r2SCAN run on SrScO(BO3) [Pnma] finished: wavenumber of the highest-lying longitudinal polar phonon = 1362 cm⁻¹
r²SCAN + spin-orbit coupling run on K₂SrBe₂F₈ [R3̄m, #166], conduction-band electrons finished: Seebeck coefficient at room temperature and a carrier concentration of 1e+18 cm⁻³ = -421 μV/K, Seebeck coefficient at room temperature and a carrier concentration of 1e+19 cm⁻³ = -229 μV/K, Seebeck coefficient at room temperature and a carrier concentration of 1e+20 cm⁻³ = -77 μV/K
r2SCAN run on CuZn₂F₈ [C2/m, #12] finished: one-dimensional rms displacement of Cu atoms at 0 K = 0.038 Å, one-dimensional rms displacement of Zn atoms at 0 K = 0.045 Å, one-dimensional rms displacement of F atoms at 0 K = 0.064 Å
r2SCAN run on bismuth magnesium titanate [R3, #146] (remark: signs depend on the cell's orientation) finished: electronic part of the linear electro-optic coefficient r33 = 1.20 pm/V, electronic part of the linear electro-optic coefficient r13 = 0.74 pm/V, electronic part of the linear electro-optic coefficient r51 = 0.81 pm/V, electronic part of the linear electro-optic coefficient r11 = 0.25 pm/V, electronic part of the linear electro-optic coefficient r41 = 0.00 pm/V, electronic part of the linear electro-optic coefficient r22 = -0.17 pm/V
HSE06 run on WO3N2H4 [P3221] finished: high-frequency dielectric constant ε∞ = 3.46, real part of the refractive index = 1.86, birefringence magnitude = 0.132, optical reflectivity at photon energies below Eg = 0.091, αe = 9.44 Å³ per formula unit
r2SCAN run on beta-TaON [P21/c] finished: orientation-averaged linear CTE (100 K) = 1.6 ppm/°C, orientation-averaged linear CTE (200 K) = 3.2 ppm/°C, orientation-averaged linear CTE (300 K) = 4.3 ppm/°C, orientation-averaged linear CTE (400 K) = 5.0 ppm/°C, orientation-averaged linear CTE (500 K) = 5.3 ppm/°C, orientation-averaged linear CTE (700 K) = 5.7 ppm/°C
r²SCAN+rVV10 run on SnSe2 [Fd-3m], at 300 K finished: frequency at which the normalised accumulated lattice thermal conductivity reaches 50% = 33 cm⁻¹, frequency at which the normalised accumulated lattice thermal conductivity reaches 90% = 118 cm⁻¹
HSE06 + spin-orbit coupling run on TaTe4 [P4/mcc], holes finished: Seebeck coefficient at 900 K and a carrier concentration of 1e+18 cm⁻³ = -11 μV/K, Seebeck coefficient at 900 K and a carrier concentration of 1e+19 cm⁻³ = -11 μV/K, Seebeck coefficient at 900 K and a carrier concentration of 1e+20 cm⁻³ = -11 μV/K, Seebeck coefficient at 900 K and a carrier concentration of 1e+21 cm⁻³ = -13 μV/K
r2SCAN run on SrCaSn₂O₆ [Pmn2₁, #31] finished: mean atomic volume = 12.8 Å³/atom
r²SCAN+rVV10 run on Nd₃AgSiSe₇ [P6₃, #173], calculated at 300 K finished: κL along a = 1.3 W/(m·K), lattice thermal conductivity κl in the b direction = 1.3 W/(m·K), lattice thermal conductivity κl in the c direction = 2.3 W/(m·K)
HSE06 + spin-orbit coupling run on Sr-åkermanite (strontium magnesium disilicate), conduction-band electrons finished: Seebeck coefficient at 900 K and a carrier concentration of 1e+18 cm⁻³ = -535 μV/K, Seebeck coefficient at 900 K and a carrier concentration of 1e+19 cm⁻³ = -338 μV/K, Seebeck coefficient at 900 K and a carrier concentration of 1e+20 cm⁻³ = -157 μV/K
r2SCAN run on LaCrSe₃ [Pnma, #62], calculated at 300 K finished: median mean free path (MFP) of heat-conducting phonons = 19 nm, κ-weighted median phonon speed = 2.2 km/s, median relaxation time τ of the heat carriers = 8.6 ps